With ωB97M-V/SMD//B3LYP-D4, we obtain for the third transition state in the aqueous cleavage of the Zr-O bond of ZrF3-OSi(OH)3 (a cluster model of a silicate of Zr) by HF2⁻ (3 further explicit waters, etchant at 1 mol/L, a path on which the metal first binds the new group; at this point: H transfer) a Wiberg bond index (WBI) for the Zr-O bond to the departing group of 0.37, an intrinsic atomic orbital (IAO) charge on the Zr center of 1.89 e and a partial charge on the leaving oxygen from intrinsic atomic orbital analysis of -0.92 e.